DFT results

DFT-PBEsol run on Co3Pd4Ni3 (Cm), -1.6% uniaxial strain along [100] finished: net magnetization = 0.89 μB/atom